gallium(III) antimonide (space group F-43m), relaxed [111] tensile loading at a fixed hydrostatic pressure of −2 GPa, stress and strain measured from equilibrium at that pressure by r²SCAN -> volume change at 1% tensile strain 0.7 %, volume change at 2.5% tensile strain 1.9 %, volume change at 5% tensile strain 3.8 %, volume change at 7.5% tensile strain 5.9 %, volume change at 10% tensile strain 8.1 %, volume change at 12.5% tensile strain 10.5 %
indium monoarsenide (space group F-43m), uniaxial tension along [111] superimposed on a constant hydrostatic pressure of 4 GPa, other stress components relaxed, stress and strain relative to the hydrostatic state by r²SCAN -> volume change at 25% tensile strain 17.1 %